Computed values

When Rh₂CoAl₂ [I4/mmm] is calculated with TASK, the calculated band gap is 0.00 eV.
When ordered GaCl₀.₅Br₂.₅ [Pm] is calculated with r2SCANh, the calculated band gap is 4.61 eV.